Calculated properties

phonons at Γ and the response to a field (r2SCAN+rVV10) run on rhombohedral ordered GeTe0.5Se0.5 [R3m], temperature: 900, bands: hse06, carriers: electrons, doping: 19 finished: relative permittivity εr (static, AMSET input) = 72.6, effective polar optical phonon energy = 21 meV
phonons at Γ and the response to a field (r2SCAN+rVV10) run on IrTe6Cl3 [R-3c] finished: relative permittivity εr (static, AMSET input) = 27.5, effective polar optical phonon energy = 18 meV